With r2SCAN+SOC, we obtain for AgCuIn [I4mm, no. 107] a density of states within about 0.2 eV of the Fermi level of 0.233 states/eV per atom and a mean Fermi velocity of 12.59 10⁵ m/s.
Calculations on D022 VAl3 [I4/mmm] with AM05 yield a density of states within about 0.2 eV of the Fermi level of 0.252 states/eV per atom and a mean Fermi velocity of 2.076 10⁵ m/s.
With AM05, we obtain for Ca2Pt2Cd [Immm, no. 71] a density of states within about 0.2 eV of the Fermi level of 0.417 states/eV per atom.
Calculations on MnRh2Sb [Fm-3m] (on the lattice of MnCo2Sb) with PBEsol+SOC yield a density of states within about 0.2 eV of the Fermi level of 0.913 states/eV per atom, a largest spin moment on one atom of 3.556 μB and a largest orbital moment on one atom, in size of 0.024 μB.
With WC, we obtain for SrInAlGe2 [P3m1, no. 156] a density of states within about 0.2 eV of the Fermi level of 0.129 states/eV per atom.
With optB88-vdW, we obtain for Ni2HfGe2 [I4/mmm, no. 139] a density of states within about 0.2 eV of the Fermi level of 0.588 states/eV per atom.
Calculations on Nb4CN [I-4m2] with HISS yield a density of states within about 0.2 eV of the Fermi level of 0.606 states/eV per atom.
Calculations on 1T-vanadium diselenide with r2SCAN+rVV10 yield a density of states within about 0.2 eV of the Fermi level of 0.521 states/eV per atom, a mean Fermi velocity of 1.774 10⁵ m/s, a spin polarisation near the Fermi level of 84.19 % and a largest spin moment on one atom of 1.306 μB.